First-principles data

We ran ωB97X-D3(BJ) on an intermediate of the gas-phase ligand exchange WO2Cl2 + Al(N(CH3)2)3 → WO2(N(CH3)2)Cl + Al(N(CH3)2)2Cl (S = 0, new bonds formed and old bonds not yet broken) and found that its W-Cl bond length (bond that breaks during the reaction) is 2.60 angstrom, its bond order (Mayer) of the W–Cl bond broken on going from reactants to products is 0.47, its Al-N bond length (bond that breaks during the reaction) is 1.97 angstrom, its bond order (Mayer) of the Al–N bond broken on going from reactants to products is 0.59, its r(W–N) for the bond made in the reaction is 2.11 angstrom and its Mayer bond order of the W–N bond formed in the reaction is 0.70.
When the first-order saddle point on the gas-phase ligand-exchange pathway from W(CH3)3Cl3 + Al(CH3)3 to W(CH3)4Cl2 + Al(CH3)2Cl (singlet-state reaction) is calculated with ωB97X-D3(BJ), the bond-breaking W···Cl distance is 2.46 angstrom, the bond order (Mayer) of the W–Cl bond undergoing cleavage is 0.67, the bond-breaking Al···C distance is 1.99 angstrom, the bond order (Mayer) of the Al–C bond undergoing cleavage is 0.89, the forming W–C bond length is 3.23 angstrom and the Mayer bond order between the bond-forming W and C atoms is 0.20.
We ran ωB97X-D3(BJ) on the product complex of the gas-phase ligand exchange W(CH3)Cl4 + Al(CH3)3 → W(CH3)2Cl3 + Al(CH3)2Cl (doublet) and found that its W-Cl bond length (bond that breaks during the reaction) is 2.54 angstrom, its bond order (Mayer) of the W–Cl bond broken on going from reactants to products is 0.55, its Al-C bond length (bond that breaks during the reaction) is 3.39 angstrom, its bond order (Mayer) of the Al–C bond broken on going from reactants to products is 0.00, its r(W–C) for the bond made in the reaction is 2.11 angstrom and its Mayer bond order of the W–C bond formed in the reaction is 1.15.
We ran ωB97X-D3(BJ) on the gas-phase adduct of W(CH3O)Cl4 with CH3OH preceding protonolysis to W(CH3O)2Cl3 and HCl (in the doublet electronic state) and found that its W-Cl bond length (bond that breaks during the reaction) is 2.35 angstrom, its bond order (Mayer) of the W–Cl bond broken on going from reactants to products is 0.93, its H-O bond length (bond that breaks during the reaction) is 0.97 angstrom, its bond order (Mayer) of the H–O bond broken on going from reactants to products is 0.91, its r(W–O) for the bond made in the reaction is 2.20 angstrom and its Mayer bond order of the W–O bond formed in the reaction is 0.42.